InSr2O3F (space group P4/nmm)
functional: r2SCAN
lowest optical phonon frequency at Γ (imaginary shown as negative): -40.81 cm⁻¹

HgPSeS2 (space group C2/m)
functional: HSE06+D3
Hg-site bond length averaged over the 6 nearest neighbours: 2.830 Å